Calculated properties

Formula; Space group; System; Theory; Result
Cr2OTeBr2; No. 59; at p = 1 GPa; rVV10; "unit-cell parameter a 3.360 angstrom; lattice parameter b 5.348 angstrom; cell length c 14.63 angstrom; ρ_calc 5.147 g/cm3; average nearest-neighbor distance 2.366 angstrom"
WMoSSe3; No. 12; -; HSE06+D3(BJ); calculated bandgap energy 1.3 eV
C5N4; No. 161; applied [1-100]–[11-20] shear of +2.25%; DD-RSH-CAM; calculated bandgap energy 10.3 eV
Zr3AlO; Cmcm; +1% biaxial strain in the (001) plane; SevenNet-l3i5 (machine-learned potential); "strain-induced change in total energy 2.508 meV/atom; mean in-plane stress (negative in compression) 2.276 GPa"